DFT results

Zr₃Re₂Ga (space group P-3m1, no. 164) by r²SCAN -> density 10.93 g/cm³, states at Fermi level 0.40 per eV per atom
Ba2ZnAs2 (space group Ibam) by HSE06 -> theoretical band gap 1.21 eV
LiNbO3-type FeScO₃(11-20) by r2SCAN+U -> surface energy 1.56 J/m2
Be₂Sn₂As₃P (space group C2, no. 5) by strained cells' stresses (r2SCAN+rVV10) -> longitudinal modulus, as AMSET was given it 138 GPa
AgHg₂AlTe₄ (space group I-4, no. 82) by r²SCAN -> magnetic moment 0.00 μB/atom
baddeleyite-type scandium oxyfluoride, wavelength: 160, thickness: 2000, diameter: 50, bias: 3, gap: HSE06, bands: semilocal by HSE06, without spin-orbit coupling -> theoretical band gap in the photodiode 6.45 eV
Pb4SnTe5 (space group R-3m) by r2SCANh -> theoretical band gap 1.13 eV [measured: Pb0.8Sn0.2Te (alloy, Fm-3m): band gap = 0.21 eV (300 K, p-type, near-surface region, from extrapolation of capacitance curve, electrolyte capacitance-voltage)]
TbS₂ (terbium disulfide) (space group P4/nmm, no. 129) by r2SCAN+rVV10 (remark: 4f levels left out) -> theoretical band gap 0.00 eV
SrPdCu (space group Imma, no. 74) by r²SCAN -> resistivity at 300 K of a square wire 8 nm wide in r2SCAN, with any correction for spin-orbit coupling 38.3 μΩ cm, Drude lifetime of the electrons at 300 K in r2SCAN, with any correction for spin-orbit coupling 26.0 fs, phonon-limited resistivity at 77 K by Ziman's formula in r2SCAN, with any correction for spin-orbit coupling 2.73 μΩ cm, plasma energy in r2SCAN, with any correction for spin-orbit coupling 3.69 eV, rise of the phonon-limited resistivity with temperature at 300 K in r2SCAN, with any correction for spin-orbit coupling 0.347 % per K, ratio of the highest to the lowest resistivity by direction 1.16
Cu₂GaBS₄ (space group I-4, no. 82) by TASK -> theoretical excess of the least direct gap over the band gap in TASK 0.11 eV
LiNiCu₃ (space group Cmcm, no. 63) by r²SCAN -> width of the hyperbolic range of photon energy 0.00 eV, chroma C* 3, lightness L* 84.8, redness a* 0.00, yellowness b* 3, least plasma energy over polarisations 5.12 eV
CuZnGaTe₃ (space group Cm, no. 8) by r²SCAN -> formation energy -0.41 eV/atom